Computed values

Calculations on MoOCl4 adsorbed on the clean Ir(111) surface (intact molecule, surface coverage 0.98 nm^-2) with r2SCAN+rVV10 (remark: partly dissociated, with a bond stretched by over 18%; at best metastable, as a reacted form is lower in r2SCAN+rVV10) yield a d_min(Mo_ads-Ir_surf) of 2.49 Å, a d_min(Cl_ads-Ir_surf) of 2.36 Å, a d_min(O_ads-Ir_surf) of 2.05 Å, a largest-magnitude change in Mo-Cl bond length on adsorption (signed) of 0.529 Å and a largest-magnitude change in Mo-O bond length on adsorption (signed) of 0.111 Å.